Calculated properties

r2SCAN+rVV10 predicts that Cs$_{3}$K$_{3}$GeI$_{8}$ (R-3m, no. 166) has a germanium 4p occupation number per atom of 1.8, an iodine 5p occupation number per atom of 5.6 and a centroid of the occupied I 5p PDOS (E$_{VBM}$ = 0) of -1.09 eV. DFT-r2SCAN gives MgIn8Ga2 (Cmmm) an indium 5s occupation number per atom of 1.3, a centroid of the occupied In 5s PDOS (E$_{F}$ = 0) of -4.76 eV, an indium 5p occupation number per atom of 1.8, a centroid of the occupied In 5p PDOS (E$_{F}$ = 0) of -3.43 eV, a gallium 4s occupation number per atom of 1.3 and a centroid of the occupied Ga 4s PDOS (E$_{F}$ = 0) of -5.47 eV. DFT-r2SCAN predicts that YHfRu$_{2}$ (Fm-3m, no. 225) has an unscreened Drude plasma frequency ħω_p of 6.07 eV, a lowest plasmon excitation energy of 11.71 eV, a solar absorptance α$_{s}$ (opaque) of 45 %, a visible transmittance T$_{vis}$ at a film thickness of 10 nm of 30 % and an average interband ε₂ between 800 and 2500 nm of 14. DFT-r2SCAN predicts that Ca$_{8}$PtZn$_{2}$ (Cm, no. 8) has an average net Bader charge per Ca atom of 1.09 e, an average net Bader charge per Pt atom of -3.45 e and an average net Bader charge per Zn atom of -2.62 e. DFT-r2SCAN predicts that Sr$_{2}$AgAl$_{4}$Ge$_{3}$ (P-4m2, no. 115) has an EFG tensor eigenvalue V$_{zz}$ for Sr of 1.88 ×10²¹ V/m², an asymmetry parameter of the electric field gradient at Sr of 0.74, a size of the Sr NMR quadrupolar coupling C$_{Q}$ of 13.9 MHz, a maximum strontium nuclear quadrupole resonance (NQR) frequency of 2.21 MHz, an EFG tensor eigenvalue V$_{zz}$ for Ag of -9.71 ×10²¹ V/m² and an asymmetry parameter of the electric field gradient at Ag of 0.00. DFT-r2SCAN predicts that Ba5Al5Bi (P-6m2) has an optical reflectivity R at 450 nm of 49 %, an optical reflectivity R at 550 nm of 46 %, an optical reflectivity R at 633 nm of 49 % and an optical reflectivity R at 650 nm of 49 %. DFT-r2SCAN gives CaY$_{3}$Pt$_{8}$ (P3m1, no. 156) an average interband ε₂ between 800 and 2500 nm of 45. r2SCAN+rVV10 predicts that Ba$_{3}$Ga$_{2}$Bi$_{4}$ (C2/c, no. 15) has an average net Bader charge per Ba atom of 1.29 e, an average net Bader charge per Ga atom of 0.22 e and an average net Bader charge per Bi atom of -1.07 e. DFT-r2SCAN gives NbCoIr$_{2}$ (Amm2, no. 38) a ρ × λ (worst axis) of 21.5 ×10⁻¹⁶ Ω m². r2SCAN+rVV10 gives Cs$_{3}$Sn$_{2}$Br$_{4}$Cl$_{3}$ (Immm, no. 71) a centroid of the occupied Br 4p PDOS (E$_{VBM}$ = 0) of -3.39 eV, a chlorine 3p occupation number per atom of 5.6 and a centroid of the occupied Cl 3p PDOS (E$_{VBM}$ = 0) of -3.98 eV. DFT-HSE06 predicts that NaCa$_{2}$InCl$_{8}$ (P2/m, no. 10) has a computed E$_{g}$ of 4.76 eV. DFT-r2SCAN predicts that Y$_{4}$Al (I4/m, no. 87) has an average net Bader charge per Y atom of 0.58 e and an average net Bader charge per Al atom of -2.30 e.